Computed values

- Pb2SnHf3O9 (P-3m1): r2SCAN+rVV10 average volume per atom 14.0 Å³/atom